## LiLaIrO5 (P-1)
r²SCAN results
cell volume per atom: 11.6 Å^3/atom

## Cl₃KV (P6₃/mmc)
r²SCAN+rVV10 results
cell volume per atom: 24.0 Å^3/atom

## TlHgF3 (Pnma)
HSE06 results
calculated Eg: 3.74 eV

## Li4ZnIrO6 (C2)
r²SCAN results
ρ_calc: 5.84 g/cm3
crystal binding energy relative to isolated atoms: 4.32 eV per atom